DFT results

mBEEF run on Cu2Co (#164), +3% biaxial strain in the (0001) plane (remark: doubtful: the run may have ended in a false, metastable or unconverged electronic or spin state) finished: net magnetic moment = 0.57 μB/atom